Computed values

formula; symmetry; theory; result
CaAu₄Al₈Si; P4mm; r2SCAN; "Re(ε) at 633 nm -0.16; imaginary relative permittivity (2nk) at 633 nm 5.9"
Al2SiS; I-42d; r2SCAN; "single-crystal elastic constant C11 103 GPa; single-crystal elastic constant C12 58.5 GPa; single-crystal elastic constant C13 52.2 GPa; single-crystal elastic constant C33 111 GPa; single-crystal elastic constant C44 48.9 GPa; single-crystal elastic constant C66 53.9 GPa"
Nb2CrMn; Fm-3m; r2SCAN; "magnetic moment at the Nb site -0.31 Bohr magnetons; magnetic moment at the Cr site 0.75 Bohr magnetons; magnetic moment at the Mn site 0.80 Bohr magnetons"
Am(CO₃)F; P6̄2m; r2SCAN; volume 11.8 Å³/atom
Cs₂KCd₂Cl₇; I4/mmm; r²SCAN+rVV10; "distance between the nearest cadmium and chlorine atoms 2.57 Å; distance between the nearest cesium and chlorine atoms 3.44 Å; distance between the nearest potassium and chlorine atoms 3.56 Å"
La16Mg3Ni4Al; R3m; r2SCAN; "La 5d partial density of states at the Fermi level per eV per La atom 1.13; La 4f partial density of states at the Fermi level per eV per La atom 0.11; Ni 3d partial density of states at the Fermi level per eV per Ni atom 0.38; Al 3p partial density of states at the Fermi level per eV per Al atom 0.53"
KLaCdBr₆; P3̄1c; r²SCAN+rVV10; "absolute value of the nuclear quadrupole coupling constant of bromine 83.9 MHz; frequency of the uppermost Br NQR line 48.0 MHz"
La₄Sb₂AsP; P2/m; r²SCAN+rVV10; P 3p partial density of states at the Fermi level per eV per P atom 0.033